Q: What does PBE give for Pt8Si3Ge (space group I4/mmm) (remark: doubtful: it includes the strain energy of another functional's geometry)?
A: The enthalpy of mixing ΔH_mix from the I4/mmm end members Pt₂Si and Pt₂Ge is 5.963 meV per atom.